Calculated properties

DFT-r2SCAN run on NiRh5Zn4 [P4/mmm] finished: avg. Bader vol. (Ni) = 10.2 Å³, avg. Bader vol. (Rh) = 15.9 Å³, avg. Bader vol. (Zn) = 10.4 Å³